Simulation summary

compound	symmetry	case	functional	computed smallest direct gap [eV]
InI	Cmcm	at 3 GPa	HSE06@PBE	1.318